{"formula": "H at the Σ11 (113)[1-10] symmetric tilt grain boundary in fcc Cu", "case": "interstitial, 1.18 solute atoms per nm²", "xc": "r²SCAN", "nearest-neighbor H-Cu distance (shortest) [Å]": 1.77, "q_Bader(H solute) [e]": -0.28, "expansion normal to the boundary relative to the clean boundary [Å]": 0.03}